Q: What does binary-encounter-Bethe (BEB) theory on G0W0 levels//ωB97X-D3(BJ) give for gaseous AlCl2(SH) (name: dichloro(sulfanyl)aluminium) (remark: not checked against measurements)?
A: The electron-impact ionisation rate coefficient for Maxwellian electrons at kT = 2 eV is 2.6e-16 m³/s, the electron-impact ionisation rate coefficient for Maxwellian electrons at kT = 3 eV is 2.5e-15 m³/s, the electron-impact ionisation rate coefficient for Maxwellian electrons at kT = 5 eV is 1.8e-14 m³/s and the electron-impact ionisation rate coefficient for Maxwellian electrons at kT = 10 eV is 9.7e-14 m³/s.

Task: estimate the ωB97M-V/SMD//B3LYP-D4 result for the aqueous cleavage of the Si-N bond of Si(NH2)2(OH)-NHSiH3 (a cluster model of silicon nitride) by H3PO4 (1 further explicit water, etchant at 1 mol/L, associative path) (remark: this method missed its lab check).
Answer: electronic energy of the pre-reaction complex with respect to the separated reactants -86.2 kJ mol⁻¹, electronic energy of the first intermediate (adduct) relative to the separated reactants -151.7 kJ mol⁻¹, second-step (2 H transfers) transition-state electronic energy relative to the reactants at infinite separation -102.4 kJ mol⁻¹, electronic energy of the addition intermediate Int2 relative to the separated-reactant asymptote -125.5 kJ mol⁻¹, electronic energy of the hydrogen-transfer transition state (TS3) referenced to the infinitely separated reactants -100.3 kJ mol⁻¹ and Eel(INT3, adduct) − Eel(separated reactants) -132.7 kJ mol⁻¹

Task: estimate the r2SCAN result for an O atom (bonded to 3 In; 3.01 Å from the defect) at interstitial H (charge +1; as a hydroxyl; nearest metals Zn at 2.5 Å, In at 2.7 Å, Zn at 2.7 Å, In at 2.8 Å and Ga at 3.1 Å) in amorphous indium gallium zinc oxide with an atomic ratio of In:Ga:Zn = 2:3:1 (remark: such values missed their lab check; a learned potential made the glass; includes a lasting rearrangement of the glass).
Answer: nuclear quadrupole coupling constant C_Q of ¹⁷O 5.11 MHz and electric-field-gradient (EFG) asymmetry η 0.34

Q: What does PW6B95-D3(BJ)//ωB97X-D3(BJ) give for the gas-phase ligand-exchange reaction SiBr4 + TiCl4 → SiBr3Cl + TiBrCl3 (remark: not checked against measurements)?
A: The 298 K reaction enthalpy is -6.2 kJ mol⁻¹.

Task: estimate the HSE06 + one-dimensional multiphonon theory result for an As self-interstitial (As_i) in ZB gallium(III) arsenide (spin state with total moment 0 μB for defect charge +1 and 1 μB for defect charge 0, metastable form of the defect at charge +1) (remark: such values missed their lab check badly, and real capture can be far faster).
Answer: direct multiphonon hole capture cross-section at room temperature, charge state 0 9.6e-18 cm², direct multiphonon hole capture cross-section at 150 K, charge state 0 3.7e-18 cm², direct multiphonon hole capture cross-section at 450 K, charge state 0 1.3e-17 cm², hole capture coefficient Cp at room temperature by direct multiphonon capture, initial charge state 0 1.5e-10 cm³/s and Ea(σp) near 300 K, q = 0 before capture 0.03 eV

Q: What does PBEsol on r2SCAN geometries give for substitutional Mn on the Si site (Mn_Si) in dinickel silicide (Ni2Si) in Pnma, no. 62 (remark: not checked against measurements)?
A: The solution energy of Mn relative to bulk Mn and bulk Si is 1.82 eV.

Q: What does LAK with a full core hole on r2SCAN geometries give for a hydroxyl's O at interstitial H (charge +1) in amorphous Ga-Zn oxide (Ga:Zn = 2:1) (remark: such values missed their lab check; a learned potential made the glass; some sites include a lasting rearrangement of the glass)?
A: The mean O K-edge absorption onset over 32 sites (cross-section threshold 0.25 Mb, 1 eV broadening, calibrated to the measured ZnO peak) is 533.96 eV, the O K-edge onset (σ = 0.25 Mb, 1 eV broadening, calibrated to expt. ZnO peak, min. of 32 sites) is 533.20 eV, the upper end of the range of oxygen K-edge onsets across 32 sites (defined at 0.25 Mb, 1 eV spectral broadening, energy axis calibrated with the measured ZnO peak) is 534.72 eV, the 1σ dispersion in the onset position of the oxygen K absorption edge over 32 sites is 0.38 eV, the onset energy E_onset of the O K absorption edge at 0.25 Mb (average of the 12 sites with a first coordination shell of 2 Ga, 1 eV broadening, calibrated against the measured ZnO peak) is 534.07 eV and the O K-edge absorption onset averaged over the 10 sites bonded to 1 Ga and 1 Zn (0.25 Mb threshold, 1 eV broadening, calibrated to the measured ZnO peak) is 533.79 eV.

Task: estimate the PBEsol result for MoSi2 in P6222 (C40 structure, in shear on (11-21) along [1-100], other stresses relaxed) (remark: the same calculation in r2SCAN missed its lab check; treated as a metal, though r2SCAN gives it a small gap).
Answer: τ_ideal (true shear stress, first peak) 23.5 GPa

Q: What does r2SCAN on HSE06 geometries give for Ge on Zr's site next to Ti on Zr's site in monoclinic ZrO2 in P21/c (charge +1, spin 1/2, about C1 symmetry, nucleus: O with 3 Zr at 2.06 to 2.16 Å, 2.78 Å from the atom with the most spin) (remark: a lower, rearranged state exists)?
A: The e²qQ/h for ¹⁷O is -0.49 MHz and the N↑ − N↓ in the atom's Voronoi cell is 0.033 electrons.

Task: estimate the r2SCAN result for the C-H complex (off-center substitutional C at the Ni site, interstitial H) in nickel monosilicide (NiSi) in Pnma, no. 62 (MnP-type structure, 96-site supercell, separation 1.08 Å, 3 shared host neighbours, C with 3 Si and 1 Ni neighbours, H with 6 Si neighbours).
Answer: shortest H-Si interatomic distance 2.23 angstrom

Task: estimate the RPBE result for gallium antimonide (GaSb) in F-43m, no. 216 ([110] compression with full transverse and shear relaxation).
Answer: true stress in compression at 12% strain 10.4 GPa, true stress in compression at 14% strain 11.7 GPa, true stress in compression at 15% strain 11.8 GPa, true stress in compression at 15.5% strain 11.6 GPa and true stress in compression at 16% strain 11.1 GPa

Q: What does rev-vdW-DF2 give for the band of the C-B stretch of BH2 bonded to C and Si (mixed with the Si-C stretch of C bonded to B and three Si; one mode per cell) at the reacting site after the step BH3(g) → BH2* + H* (at the two atoms of one dimer (bare Si and bare C)) on clean (2 × 1) Si(001) surface (A_cell = 2.4 nm²) (remark: not checked against measurements; the product may have lower forms)?
A: The out-of-plane IR intensity per cell is 10 km/mol.